[r²SCAN+rVV10] TeSeO4 (P21): calculated energy band gap = 3.61 eV
[r²SCAN+U] NiGeWO6 (#102): calculated energy band gap = 2.61 eV
[r2SCAN meta-GGA] RuIn2O5 (#1): calculated energy band gap = 0.44 eV
[r²SCAN+rVV10] Ge2Bi5 (#2): calculated energy band gap = 0.00 eV